Computed values

VB2O4 (110) surface (C2/c, No. 15), O-terminated, with B beneath, from the bulk band edges by r²SCAN+U → electron affinity 1.61 eV
Ba2TmNbO6 (111) surface (Fm-3m, No. 225), terminated by a half-occupied layer of Tm, with BaO3 beneath, from the bulk band edges by HSE06 (remark: 4f levels left out) → ionization energy 3.84 eV